{"compound": "gaseous CoCp(C2Me2)(CO)", "system": "C2Me2: 2-butyne", "method": "ωB97M-V//PBE0-D3(BJ)", "ground-state spin multiplicity, M = 2S + 1": 1}
{"compound": "gaseous Mo(CO)5(N2)⁻", "system": "in loosely held pieces, anion of: pentacarbonyl(dinitrogen)molybdenum", "method": "ωB97M-V//ωB97X-D3(BJ)", "spin multiplicity of the lowest electronic state": 2}
{"compound": "gaseous NbO(OMe)2⁺", "system": "cation of: dimethoxooxoniobium", "method": "ωB97M-V//ωB97X-D3(BJ)", "spin multiplicity of the lowest electronic state": 1}
{"compound": "gaseous Co(EtCp)H⁺", "system": "rearranged, cation of: (ethylcyclopentadienyl)hydridocobalt", "method": "ωB97M-V//ωB97X-D3(BJ)", "spin multiplicity of the lowest electronic state": 3}
{"compound": "gaseous BCl(NMe2)⁺", "system": "cation of: chloro(dimethylamido)boron", "method": "ωB97M-V//ωB97X-D3(BJ)", "spin multiplicity of the lowest electronic state": 1}
{"compound": "gaseous Ru(allyl)I(CO)⁺", "system": "cation of: (allyl)(carbonyl)iodoruthenium", "method": "ωB97M-V//ωB97X-D3(BJ)", "spin multiplicity of the lowest electronic state": 2}
{"compound": "gaseous SiCl(NCO)", "system": "name: chloro(isocyanato)silicon", "method": "ωB97M-V//ωB97X-D3(BJ)", "spin multiplicity of the lowest electronic state": 1}
{"compound": "gaseous Mo(MeCp)(CO)2⁺", "system": "cation of: dicarbonyl(methylcyclopentadienyl)molybdenum", "method": "ωB97M-V//ωB97X-D3(BJ)", "remark": "a ground state's spin is unsure", "spin multiplicity of the lowest electronic state": 3}
{"compound": "gaseous Bi(SH)2⁺", "system": "cation of: bis(sulfanyl)bismuth", "method": "ωB97M-V//ωB97X-D3(BJ)", "spin multiplicity of the lowest electronic state": 1}
{"compound": "gaseous As(OEt)⁺", "system": "cation of: ethoxoarsenic", "method": "ωB97M-V//ωB97X-D3(BJ)", "spin multiplicity of the lowest electronic state": 2}
{"compound": "gaseous CoCl2(tmeda)⁻", "system": "anion of: dichloro(tetramethylethylenediamine)cobalt", "method": "ωB97M-V//ωB97X-D3(BJ)", "spin multiplicity of the lowest electronic state": 3}
{"compound": "gaseous WOCl⁺", "system": "cation of: chlorooxotungsten", "method": "ωB97M-V//ωB97X-D3(BJ)", "spin multiplicity of the lowest electronic state": 3}